Q: What does ωB97M-V//PBE0-D3(BJ) give for the gas-phase reaction Cr(PF3)3 → Cr(PF3)2 + PF3 (remark: this method missed its lab check; a ground state's spin is unsure)?
A: The ΔG_r at 500 K and 1 bar is 6 kJ mol⁻¹ and the ΔG_r at 700 K and 1 bar is -29 kJ mol⁻¹.

Task: estimate the ωB97M-V//PBE0-D3(BJ) result for the gas-phase reaction W(CO)5(NMe3) → W(CO)5 + NMe3 (remark: this method missed its lab check).
Answer: ΔG_r at 500 K and 1 bar 63 kJ mol⁻¹ and ΔG_r at 700 K and 1 bar 29 kJ mol⁻¹

Q: What does ωB97M-V//PBE0-D3(BJ) give for the gas-phase reaction AlMeCl2(OMe2) → AlMeCl2 + Me2O (remark: this method missed its lab check)?
A: The ΔG_r at 500 K and 1 bar is 33 kJ mol⁻¹ and the ΔG_r at 700 K and 1 bar is 0.0 kJ mol⁻¹.

Q: What does ωB97M-V//PBE0-D3(BJ) give for the gas-phase reaction SiF3(NEtMe) → SiF3(NHMe) + C2H4 (remark: not checked against measurements)?
A: The ΔG_r at 500 K and 1 bar is -5 kJ mol⁻¹ and the ΔG_r at 700 K and 1 bar is -38 kJ mol⁻¹.